Computed values

Compound, Space group, Case, Method, ΔE_f [eV]
Mg2Ag3In, Cmmm, "neutral C interstitial, 36-atom cell, from the pure elements", PET-OMAD-S (machine-learned potential), 3.25